B3LYP-D4/C-PCM predicts that the first transition state in the aqueous cleavage of the Si-Si bond of SiF3-SiF3 (a cluster model of silicon) by OH⁻ (3 further explicit waters, etchant at 1 mol/L, associative path; at this point: Si-O forms and H transfer) has a Si–Si distance to the leaving group of 2.315 Å, an unsigned wavenumber of the imaginary mode of 59 cm^-1, a Si···O distance for the bond being formed of 2.856 Å and a bond angle between the attacking and departing groups of 179 deg.
ωB97X-D3(BJ) gives the gas-phase oxidative addition NbCp(CO)3 + Si2H6 → Nb(SiH3)2Cp(CO)3 a r(Si···Si) in the product, broken bond of 3.01 Å, a Mayer index of the scissile Si–Si bond after cleavage, in the product of 0.08, a Nb-Si distance of the shorter new bond in the product of 2.63 Å, a Nb-Si Mayer bond order of the shorter new bond in the product of 0.84, a longer new Nb-Si bond length in the product of 2.70 Å and a MBO of the longer newly formed Nb–Si bond in the product of 0.77.